First-principles data

## Ba₂CrO₂(CO₃) in P-42₁m
r²SCAN+U+rVV10 results
density: 5.41 g/cm³
energy above the convex hull of competing phases: 61 meV atom⁻¹

## Cu₂O(SeO₄) in C2/c
r²SCAN results
density: 5.14 g/cm³
cohesive energy: 3.71 eV/atom

## CsLiCd₃Te₄ in R3m
r²SCAN results
density: 5.14 g/cm³
energy above the convex hull of competing phases: 42 meV atom⁻¹

## thiospinel CuIr₂S₄
r²SCAN results
density: 8.00 g/cm³
energy above the convex hull of competing phases: -42 meV atom⁻¹
cohesive energy: 4.77 eV/atom
total DOS at the Fermi energy: 0.56 per eV per atom
experiment: density 7.84 g/cm³ (cuproiridisite)

## ordered AsSe₀.₅S₀.₅ in P1
rev-vdW-DF2 results
density: 4.51 g/cm³

## Y2Ni3Ge3Si2 in C2
r²SCAN results
density: 6.62 g/cm³
energy above the convex hull of competing phases: 39 meV atom⁻¹
cohesive energy: 5.02 eV/atom
total DOS at the Fermi energy: 0.24 per eV per atom

## ZrPS in P4/nmm, spin-restricted
r²SCAN results
density: 5.02 g/cm³
cohesive energy: 5.42 eV/atom
total DOS at the Fermi energy: 0.315 per eV per atom

## MgHf₄S₅ in P6₃/mmc
r²SCAN results
density: 8.72 g/cm³
energy above the convex hull of competing phases: 62 meV atom⁻¹
cohesive energy: 5.82 eV/atom
total DOS at the Fermi energy: 0.05 per eV per atom

## B-holmium(III) oxide
r²SCAN results
density: 9.33 g/cm³
energy above the convex hull of competing phases: 32 meV atom⁻¹
experiment: Ho2O3 (cubic, Ia-3): density 8.415 g/cm³

## ordered Mg₀.₅Zn₀.₅Se₀.₅S₀.₅ in P3m1
r²SCAN results
density: 3.66 g/cm³
energy above the convex hull of competing phases: 24 meV atom⁻¹
cohesive energy: 3.41 eV/atom

## FeCoAs in Pnma
r²SCAN results
density: 8.27 g/cm³
energy above the convex hull of competing phases: 198 meV atom⁻¹
cohesive energy: 4.12 eV/atom
total DOS at the Fermi energy: 0.60 per eV per atom

## YTaOs₂ in Fm-3m
PBE results
density: 15.28 g/cm³
energy above the convex hull of competing phases: 117 meV atom⁻¹
cohesive energy: 7.47 eV/atom
total DOS at the Fermi energy: 0.13 per eV per atom